DFT results

| Crystal | Space group | Case | Theory | Remark | Result |
|---|---|---|---|---|---|
| Pd5Au2O8 | P41212 | - | DFT (PBEsol) | - | formation enthalpy -0.4 eV/atom |
| Sm3Bi7 | Immm | (105) surface | r²SCAN+rVV10 | - | E_surf 0.8 J/m2 |
| Ca₂Bi₂O₅ | P-1, No. 2 | - | hybrid DFT (HSE06) | - | calculated min. direct gap 3.85 eV |
| Ta2VO6 | P42/mnm | temperature: 300, grain: 50, mass of: Ta, mass: 51.0 | Boltzmann equation in r²SCAN+U, with Ta's mass set to 51 | without scattering by spins | lattice thermal conductivity along the b axis at room temperature (BTE, r2SCAN+U) with the atomic mass of one element modified 11.30 W/m-K; c-axis lattice thermal conductivity at room temperature from the Boltzmann transport equation in r2SCAN+U with the atomic mass of one element modified 10.73 W/m-K; orientation-averaged lattice thermal conductivity κ_lat with boundary scattering in 50 nm grains and a modified mass for one element (r²SCAN+U, BTE, T = 300 K) 6.15 W/m-K |
| Zr₂CoAs₂ | P6₃/mmc, No. 194 | - | DFT (PBEsol) | - | calculated density 7.70 g/cm^3; energy above the lowest-energy combination of other phases 55 meV atom⁻¹; electronic DOS g(E_F) 0.52 per eV per atom |
| AgAlTeSe (011) surface | I2₁2₁2₁, No. 24 | - | r²SCAN+rVV10 | - | E_surf 0.4 J/m2 |
| AgSbS₂ | Cm, No. 8 | - | hybrid DFT (HSE06) | - | ε_∞ 9.28; lowest zone-centre optical mode frequency 42 1/cm; highest Γ-point phonon frequency including LO–TO splitting 340 1/cm |
| PbLa₂Te₄ | I-42d, No. 122 | - | DFT (r2SCAN) | - | formation enthalpy -1.4 eV/atom |
| SbAsSe₃ | C2, No. 5 | - | r²SCAN+rVV10 | - | bulk modulus B 19 GPa |
| CdB₄N₄ | P-6m2, No. 187 | - | r²SCAN+rVV10 | - | optical transmission window width above the lowest-energy plasmon 0.07 eV; width of the photon-energy interval showing hyperbolic behaviour 0.80 eV; C* 22; color coordinate L* 70; CIELAB red–green component -6; CIELAB yellow-blue coordinate b* 21 |
| Ti₁₁Ge₄Si | I422, No. 97 | - | DFT (r2SCAN) | the magnetic order is undecided | magnetization M 0.0 μ_B/atom |
| Ti₆Sn₇O₂₆ | P2₁/c, No. 14 | - | DFT (r2SCAN) | - | mean atomic volume 11 Å³/atom |